{"compound": "tetragonal Sn2Rh", "space_group": "I4/mcm, no. 140", "system": "As substituting for Sn (AsSn), 25% As doping", "method": "r²SCAN", "lattice parameter a [Å]": 6.300, "lattice parameter c [Å]": 5.728, "average distance from the impurity site to the 15 nearest atoms [Å]": 3.190, "relative change in volume per atom [%]": -3.850}
{"compound": "triclinic Ni2SeTe2", "space_group": "P-1, no. 2", "system": "(010) facet, 10.6 Å thick", "method": "HSEsol", "remark": "doubtful: it includes the strain energy of another functional's geometry", "surface formation energy [J m⁻²]": 0.74}
{"compound": "Hf2Zr2WC5", "space_group": "R3m", "method": "r²SCAN", "DOS within ~0.4 eV of EF [states/eV per atom]": 0.201}
{"compound": "orthorhombic Ga2InPd8", "space_group": "Immm, no. 71", "method": "PET-OMAD-S (machine-learned potential)", "formation energy per atom [eV atom⁻¹]": -0.50}
{"compound": "Si4CGe3", "space_group": "Pmm2", "method": "r²SCAN", "DOS within ~0.4 eV of EF [states/eV per atom]": 0.062}
{"compound": "Mg9Si5", "space_group": "P63/m", "system": "Ca substituting for Mg (4-fold site), 1 in 18", "method": "PBEsol", "energy of substitution [eV]": -0.57}
{"compound": "Ti7Ni3", "space_group": "P63mc", "method": "HSE06", "calculated band gap Eg [eV]": 0.00}
{"compound": "fcc Ir", "space_group": "Fm-3m", "system": "Ag substituting for Ir, 6.25% Ag", "method": "rev-vdW-DF2", "DOS within ~0.4 eV of EF [states/eV per atom]": 0.987}